Al₄Cu₃Pt in #123 by PBEsol (remark: without LO-TO splitting) => highest zone-center phonon 383 cm⁻¹
BiY₂Te in #166 by HSE06 (remark: without LO-TO splitting) => highest zone-center phonon 163 cm⁻¹
ordered Mg₀.₇₅Hg₀.₂₅Te in #215 by PBEsol (remark: without LO-TO splitting) => highest zone-center phonon 264 cm⁻¹
Sn₄SSe₂Te in #65 by r2SCAN (remark: without LO-TO splitting) => highest zone-center phonon 156 cm⁻¹
Ti₂Zr₃TaN₆ in #164 by PBEsol (remark: without LO-TO splitting) => highest zone-center phonon 559 cm⁻¹
Ca₃GeO in #74, (001) biaxial strain, ε = +1.5% by r2SCAN (remark: without LO-TO splitting) => highest zone-center phonon 381 cm⁻¹
Zn₂Mg₂SeTe₃ in #115 by HSE06 (remark: without LO-TO splitting) => highest zone-center phonon 310 cm⁻¹
In₂CuAgSe₄ in #82, at p = 4 GPa by r2SCAN (remark: without LO-TO splitting) => highest zone-center phonon 232 cm⁻¹
SnZnRb₂Te₄ in #121 by LDA (remark: without LO-TO splitting) => highest zone-center phonon 199 cm⁻¹
Ba₂GeO₄ in #139, uniaxial strain ∥ [001]: -1% by PBEsol (remark: without LO-TO splitting) => highest zone-center phonon 534 cm⁻¹
MoTa₂Si in #131 by PBEsol (remark: without LO-TO splitting) => highest zone-center phonon 305 cm⁻¹
YAg₂KCl₆ in #148 by r2SCAN (remark: without LO-TO splitting) => highest zone-center phonon 254 cm⁻¹
chalcopyrite Ga₀.₅Al₀.₅N by PET-OMat-S (machine-learned potential) (remark: without LO-TO splitting) => highest zone-center phonon 698 cm⁻¹
AcRhH6 in R-3m, -3% biaxial strain in the (0001) plane by PBEsol (remark: without LO-TO splitting) => highest zone-center phonon 1962 cm⁻¹
TaNb5S6 in P-31m, +3% biaxial strain in the (0001) plane, other dimensions held by MACE-MPA-0 (machine-learned potential) (remark: without LO-TO splitting) => highest zone-center phonon 330 cm⁻¹
CuYOS in #129, at p = 5 GPa by PET-OMat-S (machine-learned potential) (remark: without LO-TO splitting) => highest zone-center phonon 554 cm⁻¹